DFT results

With r²SCAN+rVV10, we obtain for a surface Co atom (bonded to 9 Co, and to Cl of the adsorbate; level with the adsorbate-free surface's top heavy atom; one of 3 alike) beside reacted MoO2Cl2 (split into ClMoO2 (on Co) and Cl (on Co)) on bare Co(0001) surface (surface coverage 1.19 nm⁻²) (remark: other products may be lower) a shortest bond length Co-Co of 2.39 Å, a longest bond length Co-Co of 2.55 Å and a bond length Co-Cl (to the adsorbate) of 2.30 Å.